Simulation summary

Ca3NiMnO6 in R-3c | PBEsol+U (remark: not the ground state) | net spin moment: 0.45 μ_B/atom
LiFeTi2O6 in R3 | WC (remark: not the ground state) | net spin moment: 0.50 μ_B/atom
LiNaNiO2 in No. 156 | r²SCAN | net spin moment: 0.40 μ_B/atom
NiRh3(111) in No. 221, thickness t = 4.3 Å | HSE | net spin moment: 0.95 μ_B/atom
In2IrO6(001) in No. 136, thickness t = 19.7 Å | r2SCAN+D3(BJ) | net spin moment: 0.22 μ_B/atom
CoPt5 in P-62m, (10-10) surface, 8.2 Å film | HISS | net spin moment: 0.89 μ_B/atom
VSe5 in Cmcm, sheet, 2 layers | DFT-LDA | net spin moment: 0.16 μ_B/atom
BaCoO6SrU in No. 216 | PBEsol+SOC | net spin moment: 0.30 μ_B/atom
MnPSe4 in No. 12, two-dimensional structure, 1-layer | GGA-PBEsol | net spin moment: 0.37 μ_B/atom
Fe2Ir(001) in No. 63, thickness t = 8.0 Å | r²SCAN (remark: not the ground state) | net spin moment: 2.07 μ_B/atom
NbW, (111) surface slab, roughly 7 Å in thickness, outermost Nb sites occupied by V | GGA-PBEsol | net spin moment: 0.22 μ_B/atom
MnNi3 in P63/mmc | PBEsol+SOC | net spin moment: 1.23 μ_B/atom; vs experiment: MnNi3 (Cu3Au(L1_2) type, ordered, Pm-3m): saturation moment per atom 1.1 μB (extrapolated to 0 K, highest reported value)
Fe2Ni7(0001) in No. 162, thickness t = 18.1 Å | r2SCAN+rVV10 | net spin moment: 1.22 μ_B/atom
potassium tetrachloroferrate(III) (KFeCl4) in No. 14 | GGA-PBEsol | net spin moment: 0.83 μ_B/atom
BaIrO6Sb in No. 149 | r2SCAN+D3(BJ) | net spin moment: 0.22 μ_B/atom
Co8Ta(110) in No. 139, thickness t = 10.6 Å | DFT-LDA | net spin moment: 1.16 μ_B/atom